We ran LDA on Ta₂Cr in I4/mmm ([110] axis strained uniaxially by -0.5%) and found that its calculated E_gap is 0.00 eV.

We ran r²SCAN on ZrMoSn₂S₈ in C2/m ([100] axis strained uniaxially by +1.2%) and found that its calculated E_gap is 0.00 eV.